First-principles data

Crystal; Symmetry; Case; Method; Result
GaAl2N3; P4/nmm; -1.2% biaxial strain in the (110) plane; r²SCAN; "lowest Γ-point phonon frequency excluding acoustic modes (imaginary reported as negative) 150.7 cm⁻¹; lattice thermal conductivity (κ_xx + κ_yy + κ_zz)/3 at 300 K 24.96 W/m-K; in-plane (⊥ c) lattice thermal conductivity at 300 K 28.08 W/m-K; κ_L along the c axis at 300 K 18.73 W/m-K; directionally averaged lattice thermal conductivity at 300 K without isotope scattering 25.12 W/m-K"
NbP2; #12; -; r²SCAN; lowest Γ-point phonon frequency excluding acoustic modes (imaginary reported as negative) 174.1 cm⁻¹
Sr2CaO3; P-3m1; -; PET-OMat-S (machine-learned potential); "lowest Γ-point phonon frequency excluding acoustic modes (imaginary reported as negative) 93.57 cm⁻¹; lattice thermal conductivity (κ_xx + κ_yy + κ_zz)/3 at 300 K 5.985 W/m-K; in-plane (⊥ c) lattice thermal conductivity at 300 K 5.834 W/m-K; κ_L along the c axis at 300 K 6.286 W/m-K; directionally averaged lattice thermal conductivity at 300 K without isotope scattering 6.003 W/m-K"
LaLuScCd3; I4/mmm; -; GGA-PBEsol; lowest Γ-point phonon frequency excluding acoustic modes (imaginary reported as negative) 37.78 cm⁻¹
A15 Nb3Rh; -; +0.5% uniaxial strain along [110]; GGA-PBEsol; lowest Γ-point phonon frequency excluding acoustic modes (imaginary reported as negative) 106.5 cm⁻¹
MoCu2Al; #10; -; EAM (force field); lowest Γ-point phonon frequency excluding acoustic modes (imaginary reported as negative) -53.97 cm⁻¹
SrCu2S2; I4/mmm; -; GGA-PBEsol; lowest Γ-point phonon frequency excluding acoustic modes (imaginary reported as negative) 82.04 cm⁻¹
Li3BiSe4; #65; -; GGA-PBEsol; lowest Γ-point phonon frequency excluding acoustic modes (imaginary reported as negative) 49.65 cm⁻¹
InGa2Al3As6; #156; -; HSE06; lowest Γ-point phonon frequency excluding acoustic modes (imaginary reported as negative) 36.23 cm⁻¹
BaPt3; #166; -4.5% uniaxial strain along [11-20], other dimensions held; HSE06; lowest Γ-point phonon frequency excluding acoustic modes (imaginary reported as negative) 30.04 cm⁻¹
ScRh3; Pm-3m; on the lattice of TaRh3; GGA-PBEsol; lowest Γ-point phonon frequency excluding acoustic modes (imaginary reported as negative) 162.3 cm⁻¹
MgBiSbF8; #8; -; rVV10; lowest Γ-point phonon frequency excluding acoustic modes (imaginary reported as negative) 81.65 cm⁻¹